Task: estimate the dielectric-dependent r2SCAN hybrid on r2SCAN geometries result for Ag_Si at the 30° Shockley partial in silicon in #227 (Burgers vector 1/6⟨112⟩, line along ⟨110⟩, glide plane (111), core structure: glide set, with its core atoms paired along the line, one defect per 15.4 Å of line) (remark: the same calculation in r2SCAN missed its lab check).
Answer: defect–dislocation interaction energy at E_F = E_g/2 above the VBM, attraction counted as positive, charge -1 at the core and 0 in bulk 1.37 eV

Q: What does a mean-field microkinetic model on r2SCAN+rVV10//rev-vdW-DF2 (worse than guessing on published processes) give for Hf(N(CH₃)₂)4/SiH₃CH₃ thermal ALD of HfSi on the Si-terminated HfSi(210) surface (axes b < c < a) (doses: 10 Pa for 2 s then 100 Pa for 10 s, with 5 s purges) (remark: this model missed its lab check; growth from the precursor alone may be false; the model has no sink for the precursor's carbon, so any that stays limits growth; saturation is unsure, as dense layers rebuild the surface; no growth of HfSi, with solid C favoured; that may be false, as this functional puts deposition too far uphill; not yet steady)?
A: The net Hf atom uptake per ALD cycle at 300 °C is 0.017 atoms/nm² and the net Si atom uptake per ALD cycle at 300 °C is 0.034 atoms/nm².

Task: estimate the r2SCAN with HSE06 band edges result for substitutional lead on the gallium site in ordered Ga₀.₁₂₅Al₀.₈₇₅N in #8 (atomically ordered alloy) (remark: spin-orbit coupling matters here, and is left out; the host's gap may be too narrow; this method missed its lab check).
Answer: (+1/0) charge transition level above the VBM 3.42 eV, donor ionization energy (+1/0) 1.81 eV, acceptor ionization energy (0/-1) 3.74 eV and (0/-1) charge transition level below the CBM 1.49 eV

Task: estimate the binary-encounter-Bethe (BEB) theory on G0W0 levels//ωB97X-D3(BJ) result for gaseous SnH(OH)3 (name: hydridotrihydroxotin) (remark: not checked against measurements).
Answer: ⟨σ_ion v⟩ for Maxwellian electrons at kT_e = 2 eV 1.2e-16 m³/s, ⟨σ_ion v⟩ for Maxwellian electrons at kT_e = 3 eV 1.3e-15 m³/s, ⟨σ_ion v⟩ for Maxwellian electrons at kT_e = 5 eV 1e-14 m³/s and ⟨σ_ion v⟩ for Maxwellian electrons at kT_e = 10 eV 6e-14 m³/s